| Compound | Space group | System | experiment | Functional | Remark | Result |
|---|---|---|---|---|---|---|
| CaNbNO2 | I4cm | - | CaNbNO2 (perovskite, Pnma): band gap = 2.0 eV | HSE | - | theoretical Eg 2.84 eV |
| LaCo3Pd2 | Cmmm | under uniaxial strain of -1% in the [010] direction | - | GGA-PBEsol | without LO-TO splitting | maximum zone-center phonon frequency (no LO-TO splitting) 302 1/cm |
| HfZn2 | P6/mmm | - | - | TM | - | formation energy from the elements -0.25 eV atom⁻¹ |
| HfV3Si2C2 | P3m1 | - | - | HSE | - | theoretical Eg 0.00 eV |
| Cs2SrSnTe4 | I-42m | - | - | PET-MAD-S 1.6 (machine-learned potential) | - | volume 43.1 A^3/atom |
| Rb4H4TeSSe2 | Cm | - | - | r²SCAN | - | static k value 6.2 |
| BeCdGeTe4 | I-4 | - | - | PET-MAD-S 1.6 (machine-learned potential) | - | Voigt–Reuss–Hill shear modulus 19.02 GPa; polycrystalline Young's modulus (Hill) 47.99 GPa; elastic constant C11 48.12 GPa; elastic constant C12 22.12 GPa; elastic constant C13 27.79 GPa; elastic constant C33 51.38 GPa |
| ZnSbS3 | C2/m | - | - | r2SCAN+D3(BJ) | without LO-TO splitting | maximum zone-center phonon frequency (no LO-TO splitting) 349 1/cm |
| Ru2AlSn | P4/mmm | - | - | r²SCAN | - | theoretical Eg 0.00 eV |
| In2TlAl2Sb5 | Imm2 | at 6 gigapascals | - | GGA-PBEsol | - | theoretical Eg 0.44 eV |
| Cu2AlGaTe4 | I-4 | - | - | r²SCAN | - | volume 27.4 A^3/atom |
| BaHfBi2O8 | C2/m | - | - | GGA-PBEsol | - | lowest zone-center optical phonon frequency (negative if imaginary) 53.99 1/cm |
| Nb2PdSi2 | Immm | - | - | GGA-PBEsol | - | B0 209 GPa |
| SrCaAu2Zn | Imm2 | -1% uniaxial strain along [001] | - | r2SCAN-L | - | theoretical Eg 0.00 eV |
| SrCaSn2O6 | Pmc2_1 | keeping the SrCaPb2O6 lattice | - | HISS | - | theoretical lowest direct band-gap energy E_dir 3.710 eV |
| CrB-type ScSi | Cmcm | - | - | GGA-PBEsol | without LO-TO splitting | maximum zone-center phonon frequency (no LO-TO splitting) 399 1/cm |
| In4AlN2P3 | R3m | - | - | r²SCAN | without LO-TO splitting | maximum zone-center phonon frequency (no LO-TO splitting) 698 1/cm |
| SrGeP2O8 | C2/m | +0.5% uniaxial strain along [010] | - | r²SCAN | - | theoretical Eg 5.22 eV |
| InAgSn8 | C222 | - | - | vdW-DF-cx | doubtful: it includes the strain energy of another functional's geometry | formation energy from the elements 0.00 eV atom⁻¹ |
| MgHg3S2SeTe | Cm | - | - | MACE-MPA-0 (machine-learned potential) | - | formation energy from the elements -0.41 eV atom⁻¹ |
| Mo3TiC2Ge2 | P3m1 | - | - | GGA-PBEsol | - | formation energy from the elements -0.38 eV atom⁻¹ |
| Y4O | Pm-3m | - | - | BEEF-vdW | - | volume 24.5 A^3/atom |
| SrNiAuAg | R3m | - | - | SCAN | doubtful: it includes the strain energy of another functional's geometry | formation energy from the elements -0.25 eV atom⁻¹ |
| NbAgNi4 | F-43m | - | - | HSE | - | theoretical Eg 0.00 eV |